HSE06 on r2SCAN geometries predicts that an O atom (bonded to 1 In, 1 Ga and 1 Zn; 2.84 Å from the defect) at an O vacancy holding one H (charge +1; as H on metal; the missing O was bonded to 1 In, 1 Ga and 1 Zn; nearest metals Zn at 1.9 Å, In at 2.2 Å, Zn at 2.7 Å, Ga at 2.9 Å and In at 3.2 Å) in reduced-density amorphous InGaZnO₄ (ρ = 5.24 g cm⁻³) (remark: such values missed their lab check; a learned potential made the glass) has an electric quadrupole coupling constant C_Q of the O-17 nucleus of 5.66 MHz.